CuScCaSrO<sub>6</sub> (F-43m, cubic) by WC (remark: doubtful: it includes the strain energy of another functional's geometry) → energy relative to the composition-weighted average of Sr<sub>2</sub>ScCuO<sub>6</sub> and Ca<sub>2</sub>ScCuO<sub>6</sub> in their Fm-3m forms 2.840 meV atom⁻¹